crystal  symmetry  method  result
tetragonal GeZr3  #86  r²SCAN  Zr 4d orbital occupancy per atom 3.1; centre of gravity of the occupied Zr 4d states with respect to the Fermi energy -1.37 eV; Ge 4s orbital occupancy per atom 1.3; centre of gravity of the occupied Ge 4s states with respect to the Fermi energy -8.86 eV; Ge 4p orbital occupancy per atom 3.1; centre of gravity of the occupied Ge 4p states with respect to the Fermi energy -2.74 eV
monoclinic CsMoO8P2  #14  r²SCAN+U  Cs 5p orbital occupancy per atom 6.0; centroid of the occupied Cs 5p PDOS (E_VBM = 0) -6.46 eV; Mo 4d orbital occupancy per atom 3.5; centroid of the occupied Mo 4d PDOS (E_VBM = 0) -4.48 eV; P 3p orbital occupancy per atom 1.1; centroid of the occupied P 3p PDOS (E_VBM = 0) -6.15 eV
monoclinic LaNa3Sc2Te6  #12  r²SCAN+rVV10  Te 5p orbital occupancy per atom 4.8; centroid of the occupied Te 5p PDOS (E_VBM = 0) -1.88 eV
Eu2As6O11  P1  r²SCAN  Eu 5d orbital occupancy per atom 0.7; centroid of the occupied Eu 5d PDOS (E_VBM = 0) -6.37 eV; Eu 4f orbital occupancy per atom 6.9; centroid of the occupied Eu 4f PDOS (E_VBM = 0) -0.19 eV; As 4s orbital occupancy per atom 1.3; centroid of the occupied As 4s PDOS (E_VBM = 0) -10.56 eV
monoclinic BiK3Se6Tm2  #12  r²SCAN+rVV10  Se 4p orbital occupancy per atom 4.9; centroid of the occupied Se 4p PDOS (E_VBM = 0) -1.56 eV
orthorhombic InRhY  #62  r²SCAN  Y 4d orbital occupancy per atom 1.9; centre of gravity of the occupied Y 4d states with respect to the Fermi energy -2.29 eV; Rh 4d orbital occupancy per atom 8.5; centre of gravity of the occupied Rh 4d states with respect to the Fermi energy -2.26 eV; In 5s orbital occupancy per atom 1.1; centre of gravity of the occupied In 5s states with respect to the Fermi energy -6.15 eV
orthorhombic B4Se7Sr  #31  r²SCAN  B 2p orbital occupancy per atom 2.4; Se 4p orbital occupancy per atom 4.3; centroid of the occupied Se 4p PDOS (E_VBM = 0) -3.01 eV
monoclinic F8KTl2  #12  r²SCAN  F 2p orbital occupancy per atom 5.5; centroid of the occupied F 2p PDOS (E_VBM = 0) -1.35 eV
cubic Fe3Ir  #225  r²SCAN  Fe 3d orbital occupancy per atom 6.7; centre of gravity of the occupied Fe 3d states with respect to the Fermi energy -2.79 eV; Ir 5d orbital occupancy per atom 8.1; centre of gravity of the occupied Ir 5d states with respect to the Fermi energy -3.33 eV
monoclinic Mo2Pt5Rh2  #12  r²SCAN  Mo 4d orbital occupancy per atom 5.1; centre of gravity of the occupied Mo 4d states with respect to the Fermi energy -3.17 eV; Rh 4d orbital occupancy per atom 8.2; centre of gravity of the occupied Rh 4d states with respect to the Fermi energy -2.78 eV; Pt 5d orbital occupancy per atom 8.8; centre of gravity of the occupied Pt 5d states with respect to the Fermi energy -3.94 eV
Sr2Rh4InGe3  P-4m2  r²SCAN  Ge 4s orbital occupancy per atom 1.5; centre of gravity of the occupied Ge 4s states with respect to the Fermi energy -9.14 eV; Ge 4p orbital occupancy per atom 2.9; centre of gravity of the occupied Ge 4p states with respect to the Fermi energy -3.43 eV
triclinic C14H14F3NO3  #2  r²SCAN+rVV10  C 2p orbital occupancy per atom 2.6; centroid of the occupied C 2p PDOS (E_VBM = 0) -5.38 eV; H 1s orbital occupancy per atom 0.7; centroid of the occupied H 1s PDOS (E_VBM = 0) -5.92 eV; O 2p orbital occupancy per atom 4.5; centroid of the occupied O 2p PDOS (E_VBM = 0) -3.60 eV
triclinic LuO4Os  #2  r²SCAN  Lu 5d orbital occupancy per atom 1.1; centroid of the occupied Lu 5d PDOS (E_VBM = 0) -4.29 eV; Lu 4f orbital occupancy per atom 14; centroid of the occupied Lu 4f PDOS (E_VBM = 0) -3.04 eV; Os 5d orbital occupancy per atom 5.3; centroid of the occupied Os 5d PDOS (E_VBM = 0) -4.38 eV
orthorhombic Zr(SO4)2·4H2O  #70  r²SCAN+rVV10  Zr 4d orbital occupancy per atom 1.7; centroid of the occupied Zr 4d PDOS (E_VBM = 0) -4.74 eV; H 1s orbital occupancy per atom 0.4; centroid of the occupied H 1s PDOS (E_VBM = 0) -7.09 eV; S 3p orbital occupancy per atom 1.2; centroid of the occupied S 3p PDOS (E_VBM = 0) -6.09 eV
tetragonal CuMgZn  #115  r²SCAN  Cu 3d orbital occupancy per atom 9.8; centre of gravity of the occupied Cu 3d states with respect to the Fermi energy -3.16 eV; Zn 3d orbital occupancy per atom 10; centre of gravity of the occupied Zn 3d states with respect to the Fermi energy -7.72 eV
trigonal Br6PbSbTl  #163  r²SCAN+rVV10  Sb 5s orbital occupancy per atom 2.0; centroid of the occupied Sb 5s PDOS (E_VBM = 0) -7.93 eV; Sb 5p orbital occupancy per atom 2.1; Br 4p orbital occupancy per atom 5.4; centroid of the occupied Br 4p PDOS (E_VBM = 0) -2.32 eV
orthorhombic Ni3SiZn2  #65  r²SCAN  Ni 3d orbital occupancy per atom 9.0; centre of gravity of the occupied Ni 3d states with respect to the Fermi energy -2.23 eV; Zn 3d orbital occupancy per atom 10; centre of gravity of the occupied Zn 3d states with respect to the Fermi energy -7.63 eV; Si 3p orbital occupancy per atom 3.3; centre of gravity of the occupied Si 3p states with respect to the Fermi energy -5.19 eV
monoclinic C12H12Cu2O4S4  #14  r²SCAN+rVV10  Cu 3d orbital occupancy per atom 9.7; centroid of the occupied Cu 3d PDOS (E_VBM = 0) -1.03 eV; H 1s orbital occupancy per atom 0.6; centroid of the occupied H 1s PDOS (E_VBM = 0) -6.26 eV; C 2p orbital occupancy per atom 2.6; centroid of the occupied C 2p PDOS (E_VBM = 0) -6.23 eV
orthorhombic SSn  #70  r²SCAN+rVV10  Sn 5s orbital occupancy per atom 1.8; centroid of the occupied Sn 5s PDOS (E_VBM = 0) -6.20 eV; Sn 5p orbital occupancy per atom 1.7; S 3p orbital occupancy per atom 4.6; centroid of the occupied S 3p PDOS (E_VBM = 0) -3.74 eV
orthorhombic Al2CuNi3  #65  r²SCAN  Ni 3d orbital occupancy per atom 8.9; centre of gravity of the occupied Ni 3d states with respect to the Fermi energy -1.98 eV; Cu 3d orbital occupancy per atom 9.7; centre of gravity of the occupied Cu 3d states with respect to the Fermi energy -3.60 eV; Al 3p orbital occupancy per atom 2.4; centre of gravity of the occupied Al 3p states with respect to the Fermi energy -4.46 eV
triclinic C6H6BBrO2  #2  r²SCAN+rVV10  C 2p orbital occupancy per atom 2.9; centroid of the occupied C 2p PDOS (E_VBM = 0) -4.23 eV; H 1s orbital occupancy per atom 0.6; centroid of the occupied H 1s PDOS (E_VBM = 0) -5.95 eV; B 2p orbital occupancy per atom 1.3; centroid of the occupied B 2p PDOS (E_VBM = 0) -5.19 eV
orthorhombic AgCl5GeK2  #36  r²SCAN+rVV10  Ge 4p orbital occupancy per atom 1.6; Cl 3p orbital occupancy per atom 5.6; centroid of the occupied Cl 3p PDOS (E_VBM = 0) -2.72 eV
monoclinic MnPtZn4  #11  r²SCAN  Mn 3d orbital occupancy per atom 5.7; centre of gravity of the occupied Mn 3d states with respect to the Fermi energy -3.26 eV; Pt 5d orbital occupancy per atom 9.3; centre of gravity of the occupied Pt 5d states with respect to the Fermi energy -3.85 eV; Zn 3d orbital occupancy per atom 10; centre of gravity of the occupied Zn 3d states with respect to the Fermi energy -7.94 eV
orthorhombic Cu5Zn  #38  r²SCAN  Cu 3d orbital occupancy per atom 9.8; centre of gravity of the occupied Cu 3d states with respect to the Fermi energy -3.07 eV; Zn 3d orbital occupancy per atom 10; centre of gravity of the occupied Zn 3d states with respect to the Fermi energy -7.77 eV
tetragonal LaRu2Sb2  #129  r²SCAN  La 5d orbital occupancy per atom 2.1; centre of gravity of the occupied La 5d states with respect to the Fermi energy -2.37 eV; La 4f orbital occupancy per atom 0.2; centre of gravity of the occupied La 4f states with respect to the Fermi energy -1.54 eV; Ru 4d orbital occupancy per atom 7.6; centre of gravity of the occupied Ru 4d states with respect to the Fermi energy -2.05 eV
cubic Ba6Ni25S27  #221  r²SCAN  Ba 5p orbital occupancy per atom 6.0; centre of gravity of the occupied Ba 5p states with respect to the Fermi energy -13.45 eV; Ni 3d orbital occupancy per atom 8.7; centre of gravity of the occupied Ni 3d states with respect to the Fermi energy -2.21 eV; S 3p orbital occupancy per atom 4.8; centre of gravity of the occupied S 3p states with respect to the Fermi energy -4.75 eV
Cu6GaGe  Pmm2  r²SCAN  Ge 4s orbital occupancy per atom 1.6; centre of gravity of the occupied Ge 4s states with respect to the Fermi energy -9.19 eV; Ge 4p orbital occupancy per atom 3.4; centre of gravity of the occupied Ge 4p states with respect to the Fermi energy -4.35 eV
orthorhombic Ga2Y6Zn  #71  r²SCAN  Ga 4p orbital occupancy per atom 2.6; centre of gravity of the occupied Ga 4p states with respect to the Fermi energy -1.57 eV
tetragonal Pt2WZn  #123  r²SCAN  W 5d orbital occupancy per atom 5.0; centre of gravity of the occupied W 5d states with respect to the Fermi energy -3.47 eV; Pt 5d orbital occupancy per atom 9.0; centre of gravity of the occupied Pt 5d states with respect to the Fermi energy -4.36 eV; Zn 3d orbital occupancy per atom 10; centre of gravity of the occupied Zn 3d states with respect to the Fermi energy -7.78 eV
hexagonal In3PdRu2Sc3  #189  r²SCAN  In 5s orbital occupancy per atom 1.2; centre of gravity of the occupied In 5s states with respect to the Fermi energy -6.00 eV; In 5p orbital occupancy per atom 2.2; centre of gravity of the occupied In 5p states with respect to the Fermi energy -2.74 eV
rhombohedral NbNi5Sn5Zr4  #160  r²SCAN  Zr 4d orbital occupancy per atom 3.1; centre of gravity of the occupied Zr 4d states with respect to the Fermi energy -2.78 eV; Nb 4d orbital occupancy per atom 4.3; centre of gravity of the occupied Nb 4d states with respect to the Fermi energy -2.98 eV; Ni 3d orbital occupancy per atom 8.8; centre of gravity of the occupied Ni 3d states with respect to the Fermi energy -2.86 eV
Y4CNSe2  P2/m  r²SCAN  Y 4d orbital occupancy per atom 1.7; centre of gravity of the occupied Y 4d states with respect to the Fermi energy -3.32 eV; C 2p orbital occupancy per atom 3.4; centre of gravity of the occupied C 2p states with respect to the Fermi energy -2.19 eV; N 2p orbital occupancy per atom 4.2; centre of gravity of the occupied N 2p states with respect to the Fermi energy -3.58 eV